Computed values

Be2GeSiP4(211) surface (I-4, No. 82) was studied in r2SCAN, where its surface formation energy equals 1.28 J m⁻². Within r2SCAN+rVV10, GeTeSe(20-1) surface (P21/m, No. 11) is found to have a surface formation energy of 0.29 J m⁻². Within r2SCAN, a (001) slab of rhodium bismuth sulfide (Rh3Bi2S2) (C2/m, No. 12) is found to have a surface formation energy of 0.20 J m⁻². Within r2SCAN, the (101) surface of Sr3Ga2P4 (C2/c) is found to have a surface formation energy of 0.51 J m⁻². Within r2SCAN+rVV10, a (114) slab of beryllium zinc tin arsenide (BeZnSn2As4) (I-4, No. 82) is found to have a surface formation energy of 0.97 J m⁻². Within r2SCAN, a (201) slab of scandium iron silicide (ScFeSi) (Pnma, No. 62) is found to have a surface formation energy of 2.04 J m⁻². A (100) slab of Y-Fe-Ni-Bi compound Y8FeNi7Bi8 (F-43m, No. 216) was studied in r2SCAN, where its surface formation energy equals 1.15 J m⁻². A (411) slab of cadmium antimonide (CdSb2) (I4122, No. 98) was studied in r2SCAN+rVV10, where its surface formation energy equals 0.56 J m⁻².